First-principles data

Within DFT-PBEsol, Sr₂CaIn₂Sb₄ (C2/m) is found to have a density of states within about 0.4 eV of the Fermi energy of 0.254 states/eV per atom. La2Au8InAg (P-4m2) (1 + 1 superlattice) was studied in DFT-HSE06, where its density of states within about 0.4 eV of the Fermi energy equals 0.381 states/eV per atom. Au₃GaTe₂Se₂ (Fmm2) (superlattice, 1/1 stacking) was studied in DFT-r2SCAN, where its density of states within about 0.4 eV of the Fermi energy equals 0.458 states/eV per atom. Within DFT-PBEsol, Sr₂FeCuO₄ (Amm2) (superlattice, 1/1 stacking) is found to have a density of states within about 0.4 eV of the Fermi energy of 0.413 states/eV per atom, a spin polarization near the Fermi level of -47.95 % and a maximum site-projected spin moment of 2.544 Bohr magnetons. FeCoPt₂Ni₂ (P6̄m2) (superlattice, 1/1 stacking) was studied in DFT (LDA), where its density of states within about 0.4 eV of the Fermi energy equals 1.068 states/eV per atom, its spin polarization near the Fermi level equals -48.60 % and its maximum site-projected spin moment equals 2.766 Bohr magnetons. Within DFT-r2SCAN, Zr2PtCo3Si2Ge2 (Pmm2) (1 + 1 superlattice) is found to have a density of states within about 0.4 eV of the Fermi energy of 0.475 states/eV per atom. Ta₂WAl (P4/mmm) was studied in DFT (LDA), where its density of states within about 0.4 eV of the Fermi energy equals 0.609 states/eV per atom. HgCu2SbS4 (I-42m) was studied in DFT-PBEsol (remark: doubtful: the average over energy may be far from the value at the Fermi level itself, and can even change the other way), where its density of states within about 0.4 eV of the Fermi energy equals 0.323 states/eV per atom.